Computed values

scheelite-type VYO4, substitutional iron impurity at the vanadium site, 1 in 4
functional: r2SCAN meta-GGA
lattice constant a: 5.035 Å
lattice constant c: 11.18 Å
mean distance from the doped site to its 4 nearest neighbours: 1.725 Å
change in volume per atom: -0.179 %

cubic double perovskite TaAlSr2O6
functional: N12
calculated widest gap near the Fermi level: 3.665 eV
calculated gap between filled and empty levels: 3.665 eV